Calculated properties

HCOOH* → COOH* + H* on Ru(0001) with 1.3 nm⁻² of preadsorbed 1,3-cyclohexadiene, 1.59 nm² cell, chd: 1,3-cyclohexadiene; harmonic transition-state theory on RPBE//rev-vdW-DF2 (remark: the search may have missed a lower arrangement of the layer; any barrier to entering the layer is left out); log10 of the reaction probability per collision from the gas (300 °C, if the layer doesn't block it) -7.2
surface reaction MoO2I2_ads → MoO2I_ads + I_ads on Mo(321) with 16.2 × 10¹⁴ cm⁻² of preadsorbed B, cell cross-section 1.11 nm^2; harmonic transition-state theory on r2SCAN+rVV10//rev-vdW-DF2 (remark: the same calculation in rev-vdW-DF2 missed its lab check on clean surfaces' barriers; the search may have missed a lower arrangement of the layer; no saddle was found on the path; may be too fast, as any rise to the separated fragments isn't counted); log10 of the reaction probability per collision from the gas (300 °C) 0.0